Computed values

When the protonolysis of SiH2(N(CH3)2)(OH) by H2O in the gas phase, yielding SiH(N(CH3)2)(OH)2 and H2 is calculated with ωB97M-V//ωB97X-D3(BJ), the ΔH_rxn at 298 K is -108.3 kJ/mol, the Gibbs free energy of reaction at 100 °C and 1 bar is -96.6 kJ/mol, the Gibbs free energy of reaction at 200 °C and 1 bar is -93.9 kJ/mol, the Gibbs free energy of reaction at 300 °C and 1 bar is -91.5 kJ/mol and the Gibbs free energy of reaction at 400 °C and 1 bar is -89.3 kJ/mol.